First-principles data

Task: estimate the HSE06 with spin–orbit coupling result for InCuSeS (space group #9).
Answer: undoped carriers of each sign (600 K) 1.4e+15 per cm³ and undoped carriers of each sign (900 K) 7.1e+16 per cm³

Q: What does r²SCAN with spin–orbit coupling give for Cu2GaAlS4 (space group I-42m)?
A: The undoped conductivity over relaxation time (900 K) is 0.0024 ×10¹⁸ per Ω m s.

Q: What does r2SCAN meta-GGA give for YKSiS4 (space group #4) (remark: without LO-TO splitting)?
A: The highest zone-center phonon is 565 cm⁻¹.

Task: estimate the r²SCAN with spin–orbit coupling result for SnZnAg2Te3S (space group #8) (remark: The undoped crystal's own electrons and holes change the coefficient by 10 μV/K or more up to 10¹⁹ per cm³ at 300 K, up to 10²⁰ at 600 K and up to 10²⁰ at 900 K, and the second set's often at heavier doping and lower temperature too. Those values, of which some even have their sign reversed, hang on the gap, and on giving electrons and holes the same relaxation time. r2SCAN usually makes a gap too narrow. HSE06 gives these bands a gap of 0.39 eV).
Answer: undoped carriers of each sign (300 K) 1.3e+18 per cm³, undoped carriers of each sign (600 K) 1e+19 per cm³ and undoped carriers of each sign (900 K) 3.4e+19 per cm³